Computed values

HSE06 predicts that the nitrogen-vacancy–fluorine complex near the interface of Si$_3$N$_4$-capped polar Al$_{0.25}$Ga$_{0.75}$N (within amorphous Si$_3$N$_4$, 1.2 Å from interface 1 (Al$_{0.25}$Ga$_{0.75}$N (0001), metal face, against Si$_3$N$_4$)) (remark: one site in one model; not checked against measurements) has an E$_B$ for F relative to F_i 4.7 Å into a-Si$_3$N$_4$ (E$_F$ at Al$_{0.25}$Ga$_{0.75}$N VBM, E$_B$ > 0 bound) of 4.18 eV, a fluorine binding energy relative to the interstitial 4.7 Å inside amorphous Si$_3$N$_4$, with the Fermi level at the middle of the Al$_{0.25}$Ga$_{0.75}$N band gap (positive if bound) of 2.53 eV and a binding energy of F referenced to interstitial F (4.7 Å into the amorphous Si$_3$N$_4$), Fermi energy at the CBM of Al$_{0.25}$Ga$_{0.75}$N, positive = bound of -0.08 eV.